| Formula | Case | Theory | Remark | Result |
|---|---|---|---|---|
| Zn at the Σ9 (114)[1-10] symmetric tilt grain boundary in fcc Rh | substituting for Rh, 0.82 solute atoms per nm² | LAK + Landauer transport | the same calculation in r2SCAN missed its lab check on pure metals' clean boundaries; may not be converged | solute-induced increase in specific grain boundary resistance 0.045 fΩ m²; specific resistance 0.444 fΩ m²; average reflection probability R 51.5 %; area-normalised Landauer conductance, G/A 1.160 ×10¹⁵ S/m² |
| Ni solute at the Σ9 (114)[1-10] STGB in fcc Cu | Cu-site substitution, solute areal density 3.69 nm⁻² | PBEsol + Landauer transport | the same calculation in r2SCAN missed its lab check on pure metals' clean boundaries; a lower structure may exist; the solute hardly binds there; the solute's site lies off the boundary plane; may not be converged | solute-induced increase in specific grain boundary resistance 0.041 fΩ m²; specific resistance 0.159 fΩ m²; average reflection probability R 15.3 %; area-normalised Landauer conductance, G/A 0.9624 ×10¹⁵ S/m² |
| P at the Σ3 symmetric tilt GB (coherent twin, plane (112), axis [1-10]) in bcc W | W-site substitution, solute areal density 8.13 nm⁻² | PBEsol + Landauer transport | the same calculation in r2SCAN missed its lab check on pure metals' clean boundaries; the solute changed the boundary's structure; may not be converged | solute-induced increase in specific grain boundary resistance 0.849 fΩ m²; specific resistance 1.81 fΩ m²; average reflection probability R 62.6 %; area-normalised Landauer conductance, G/A 0.3451 ×10¹⁵ S/m² |
| Cl-decorated (10-13)[1-210] symmetric tilt grain boundary in hcp Ru | Ru-site substitution, solute areal density 4.5 nm⁻² | r2SCAN + Landauer transport | this method missed its lab check on pure metals' clean boundaries; may not be converged | solute-induced increase in specific grain boundary resistance 0.289 fΩ m²; specific resistance 0.607 fΩ m²; average reflection probability R 51.7 %; area-normalised Landauer conductance, G/A 0.8509 ×10¹⁵ S/m² |
| substitutional Ti on the Ru site of the Σ9(221)[1-10] symmetric tilt grain boundary in CsCl-type RuAl | number of solute atoms per unit GB area = 3.75 nm⁻² | r2SCAN + Landauer transport | this method missed its lab check on pure metals' clean boundaries; may not be converged | solute-induced increase in specific grain boundary resistance 0.526 fΩ m²; specific resistance 1.38 fΩ m²; average reflection probability R 65.5 %; area-normalised Landauer conductance, G/A 0.4757 ×10¹⁵ S/m² |
| substitutional Al (on Ti) at the (131) twin interface in Strukturbericht C54 TiSi2 | 1.37 solutes/nm², a < b < c setting | r2SCAN + Landauer transport | this method missed its lab check on pure metals' clean boundaries; may not be converged | solute-induced increase in specific grain boundary resistance -0.18 fΩ m²; specific resistance 1.77 fΩ m²; average reflection probability R 52.4 %; area-normalised Landauer conductance, G/A 0.2968 ×10¹⁵ S/m² |
| oxygen interstitial in an asymmetric Σ27 CSL boundary of fcc iridium, misorientation angle 35.4°, boundary planes (1 -4 1)/(-11 -4 5) | rank 3 among 123 sites, lowest MLIP energy first, solute density 1.06 nm⁻² | PBEsol + SOC + Landauer transport | the same calculation in r2SCAN missed its lab check on pure metals' clean boundaries; the solute changed the boundary's structure | solute-induced increase in specific grain boundary resistance -0.005 fΩ m²; specific resistance 0.644 fΩ m²; ⟨R⟩ for electrons impinging from the (1 -4 1) grain 55.6 %; ⟨R⟩ for electrons impinging from the (-11 -4 5) grain 55.3 %; area-normalised Landauer conductance, G/A 0.8609 ×10¹⁵ S/m² |
| Ta substituting for Al at the Σ5 (310)[001] symmetric tilt grain boundary in θ-CuAl2 | number of solute atoms per unit GB area = 2.2 nm⁻² | LAK + Landauer transport | the same calculation in r2SCAN missed its lab check on pure metals' clean boundaries; may include another fault beside the boundary; may not be converged | solute-induced increase in specific grain boundary resistance 0.362 fΩ m²; specific resistance 0.886 fΩ m²; average reflection probability R 44.6 %; area-normalised Landauer conductance, G/A 0.5032 ×10¹⁵ S/m² |